Computed values

We ran DD-PBE0 on chlorine substituting for oxygen in amorphous indium gallium zinc oxide (In:Ga:Zn = 1:3:2) (remark: a learned potential made the glass; not checked against measurements) and found that its standard deviation over sites of the Fermi level, counted upwards from the conduction band minimum, at which the ion takes two electrons and parts into a neutral O vacancy and a distant ion (charge +1) is 0.27 eV.
We ran HISS on fluorine substituting for oxygen in amorphous indium gallium oxide with In:Ga = 1:5 (remark: a learned potential made the glass; not checked against measurements) and found that its standard deviation over sites of the Fermi level, counted upwards from the conduction band minimum, at which the ion takes two electrons and parts into a neutral O vacancy and a distant ion (charge +1) is 0.24 eV.
When Cl on O's site in amorphous InGaZnO4 (cooled at 270 K/ps) is calculated with HSE06 (relaxed in HSE06) (remark: a learned potential made the glass; not checked against measurements), the standard deviation over sites of the Fermi level, counted upwards from the conduction band minimum, at which the ion takes two electrons and parts into a neutral O vacancy and a distant ion (charge +1) is 0.39 eV.